compound; symmetry; method; remark; magnetization M [Bohr magnetons per atom]
RbYbLuF6; P3m1; r²SCAN; -; 0.00
Fe2Li2O12Sb3; P2; r²SCAN; the magnetic order is undecided; 0.05
CaCdNa2Sb2; Pmc21; r²SCAN; -; 0.00
NaTe2Y; R3m; r²SCAN; -; 0.00
ClIrTe; P3m1; r²SCAN; -; 0.00
CoTiAs2O6; I-42d; r2SCAN+U; -; 0.00
GeMn6Re; Fm-3m; r²SCAN; -; 0.00
O4SrW; P6422; PBE; -; 0.00
LuYO2I2; P4mm; r2SCAN+rVV10; -; 0.00
RaSi2Zn2; I4/mmm; r²SCAN; -; 0.00
ClNaO4; P-43m; r²SCAN; -; 0.00
Nb5Si3; I4/mcm; PBE; -; 0.00
AlLiO8S2; Cm; r²SCAN; -; 0.00
Si2N2H3Cl13; P1; r2SCAN+rVV10; -; 0.00
BaRhPdZn3; P-6m2; r²SCAN; -; 0.00
CaN2; I4/mmm; r2SCANh; -; 0.00